Computed values

1. Rb6Au2H3Br in C2/m: r2SCAN+rVV10 number of 4p electrons per rubidium atom in filled states 6.0, mean energy of the filled rubidium 4p states measured from the valence band edge -11.54 eV, number of 5d electrons per gold atom in filled states 9.9, mean energy of the filled gold 5d states measured from the valence band edge -2.73 eV, number of 1s electrons per hydrogen atom in filled states 1.6, mean energy of the filled hydrogen 1s states measured from the valence band edge -1.43 eV